Simulation summary

With PBEsol, we obtain for ordered SnS1.5Se0.5 (Ima2) ((001)-plane biaxial strain: -3%, cell clamped out of plane) a strain energy E_s of 14.00 meV atom⁻¹ and a half-trace of the in-plane stress tensor (compression negative) of -3.340 GPa.
With r2SCAN+D3(BJ), we obtain for MgTe (magnesium telluride) (R-3m) (under uniaxial strain of -3% in the [11-20] direction, other dimensions fixed) a strain energy E_s of 5.499 meV atom⁻¹ and a uniaxial stress σ (positive in tension) of -1.814 GPa.
With r2SCAN, we obtain for delafossite cuprous aluminate (R-3m) (uniaxial strain ∥ [0001]: -2%) a strain energy E_s of 7.445 meV atom⁻¹ and a uniaxial stress σ (positive in tension) of -11.77 GPa.
Calculations on Cs2TlCl3 (Immm) (+0.75% (001) biaxial strain) with PBEsol yield a strain energy E_s of 0.344 meV atom⁻¹ and a half-trace of the in-plane stress tensor (compression negative) of 0.193 GPa.
With r2SCAN, we obtain for ordered Cd0.75Zn0.25O (P-43m) ((110)-plane biaxial strain: +1%, cell clamped out of plane) a strain energy E_s of 2.342 meV atom⁻¹ and a half-trace of the in-plane stress tensor (compression negative) of 2.450 GPa.
Calculations on ordered Mg0.2Cd0.4Hg0.4Se (I-4m2) (uniaxial strain ∥ [110]: -3.6%) with optB86b-vdW yield a strain energy E_s of 2.318 meV atom⁻¹ and a uniaxial stress σ (positive in tension) of -0.650 GPa.
Calculations on ZnSiN2 (P3m1) (-0.75% uniaxial strain along [11-20]) with MACE-MPA-0 (machine-learned potential) yield a strain energy E_s of 0.472 meV atom⁻¹ and a uniaxial stress σ (positive in tension) of -1.870 GPa.
Calculations on c-boron nitride (uniaxial strain ∥ [001]: +2%) with non-SCC DFTB (tight binding) yield a strain energy E_s of 4.830 meV atom⁻¹ and a uniaxial stress σ (positive in tension) of 12.11 GPa.
Calculations on Rb2Ca2SbBi (P4mm) (uniaxial strain ∥ [100]: -3%) with SevenNet-0 (machine-learned potential) yield a strain energy E_s of 1.983 meV atom⁻¹ and a uniaxial stress σ (positive in tension) of -0.471 GPa.
Calculations on Sc2Ni2Si (Immm) (-1.5% (001) biaxial strain) with SevenNet-l3i5 (machine-learned potential) yield a strain energy E_s of 5.435 meV atom⁻¹ and a half-trace of the in-plane stress tensor (compression negative) of -3.826 GPa.
With r2SCAN, we obtain for Na2Li2SnO4 (C2/m) (uniaxial strain ∥ [100]: -1.5%) a strain energy E_s of 0.939 meV atom⁻¹ and a uniaxial stress σ (positive in tension) of -1.674 GPa.
Calculations on scheelite-type hafnium germanate (uniaxial strain ∥ [100]: +1.2%) with PET-OMat-S (machine-learned potential) yield a strain energy E_s of 1.415 meV atom⁻¹ and a uniaxial stress σ (positive in tension) of 3.655 GPa.